Computed values

According to PBEsol, monoclinic K4ThO4 (No. 12) has a calculated E_g of 1.46 eV. According to PBEsol, Na substituting for Mg (NaMg) in cubic magnesium peroxide (1 in 16) has a total spin magnetic moment of the cell of 1 μB and a largest atomic spin magnetic moment of 0.053 μB. According to r²SCAN+rVV10, Ti5Si3 (P63/mcm) has a D(E) averaged from about 0.4 eV below to about 0.4 eV above E_F of 0.633 states/eV per atom. At the r²SCAN level, a neutral vacant Sb site (VSb) (site 1 of 4) in orthorhombic Ga7PAs2Sb4 (No. 44) (28-atom cell, from the pure elements) shows a defect formation energy of 2.98 eV. At the PBEsol level, Cu substituting for Zn (CuZn) in a sheet of SnZnS2 (1 in 8) (remark: doubtful) shows an E_vac − E_VBM of 5.74 eV. According to r²SCAN+rVV10, Pd substituting for Co (PdCo) in cubic Mn2CoGa (No. 216) (1 in 8) has a D(E) averaged from about 0.4 eV below to about 0.4 eV above E_F of 0.344 states/eV per atom, a spin polarisation of the electronic states near the Fermi level of 15.32 %, a total spin magnetic moment of the cell of 65.01 μB and a largest atomic spin magnetic moment of 3.753 μB. At the PBEsol level, the (110) surface of monoclinic Ti6C3N2 (No. 12) (13.0 Å film) shows a vacuum work function of 2.92 eV. According to AM05, a substitutional Y dopant (YCr) (12-fold site) in delta-chromium (1 in 32) has a D(E) averaged from about 0.4 eV below to about 0.4 eV above E_F of 1.000 states/eV per atom. At the r²SCAN level, the (10-10) surface of HP-LaPdSn (13.1 Å film) shows an average nearest-neighbour interatomic distance of 2.916 angstrom, a slab thickness between the outermost nuclei of 11.84 angstrom and a minimum nearest-neighbour distance of 2.800 angstrom. According to PET-OMat-S+D3(BJ) (machine-learned potential), triclinic Co3IrSb4P4 (No. 1) has a transverse acoustic velocity v_T in polycrystalline form of 3.307 km/s and a Debye temperature from elastic constants of 428.3 K. According to PET-OMAD-S (machine-learned potential), Ti substituting for Y (TiY) in tetragonal YZn6Ga2 (No. 123) (1 in 4) has an energy of substitution of 1.91 eV. At the PBEsol level, a neutral Ir vacancy in IrGe2 (C2/m) (36-atom cell) shows a D(E) averaged from about 0.4 eV below to about 0.4 eV above E_F of 0.351 states/eV per atom. At the HSE06 level, the (11-20) surface of trigonal RbScHgBr6 (No. 149) (14.1 Å film) shows a surface energy per unit area of 0.06 J/m². According to r²SCAN+rVV10, rhombohedral Ca2LaBiO6 (No. 148) has a heat of formation of -2.63 eV atom⁻¹. According to HSE06, the (100) surface of tetragonal BaAu2SnSb (No. 119) (4.7 Å film) has a calculated E_g of 0.00 eV. At the HSE06 level, tetragonal LaPd2Al4Si (No. 129) shows a D(E) averaged from about 0.4 eV below to about 0.4 eV above E_F of 0.284 states/eV per atom.